Calculated properties

MnO$_{6}$Sr$_{2}$Ti [No. 123]
functional: r2SCAN+U
maximum local magnetic moment: 2.54 μ_B
saturation magnetisation μ_0M_s: 0.00 T
energy of the lowest non-ferromagnetic order relative to the ferromagnetic state: -41 meV per magnetic atom

Cs$_{2}$MgMn$_{4}$Sb$_{4}$ [No. 38]
functional: r2SCAN meta-GGA
maximum local magnetic moment: 4.10 μ_B
saturation magnetisation μ_0M_s: 0.00 T
magnitude of the spin polarization at the Fermi level: 0.0 %
energy of the lowest non-ferromagnetic order relative to the ferromagnetic state: -252 meV per magnetic atom

CaCu$_{3}$O$_{12}$Sn$_{4}$ [No. 204]
functional: r2SCAN meta-GGA
maximum local magnetic moment: 0.67 μ_B
saturation magnetisation μ_0M_s: 0.16 T
energy of the lowest non-ferromagnetic order relative to the ferromagnetic state: 1 meV per magnetic atom

CsAgF5 [P4/nmm]
functional: r2SCAN+rVV10
maximum local magnetic moment: 0.14 μ_B
saturation magnetisation μ_0M_s: 0.00 T
energy of the lowest non-ferromagnetic order relative to the ferromagnetic state: -8 meV per magnetic atom

GdRhSi3 [I4mm]
functional: r2SCAN meta-GGA
maximum local magnetic moment: 7.05 μ_B
saturation magnetisation μ_0M_s: 0.00 T
magnitude of the spin polarization at the Fermi level: 0.0 %
energy of the lowest non-ferromagnetic order relative to the ferromagnetic state: -7 meV per magnetic atom

Cr$_{3}$La$_{5}$O$_{18}$Tc$_{3}$ [No. 1]
functional: r2SCAN+U
maximum local magnetic moment: 2.33 μ_B
saturation magnetisation μ_0M_s: 0.00 T
energy of the lowest non-ferromagnetic order relative to the ferromagnetic state: -129 meV per magnetic atom

LiMn2AsTe [P4/nmm]
functional: r2SCAN+rVV10
maximum local magnetic moment: 4.05 μ_B
saturation magnetisation μ_0M_s: 0.00 T
energy of the lowest non-ferromagnetic order relative to the ferromagnetic state: -404 meV per magnetic atom

F$_{14}$Pt$_{2}$Xe$_{3}$ [No. 2]
functional: r2SCAN+D4
maximum local magnetic moment: 0.35 μ_B
saturation magnetisation μ_0M_s: 0.00 T
energy of the lowest non-ferromagnetic order relative to the ferromagnetic state: -1 meV per magnetic atom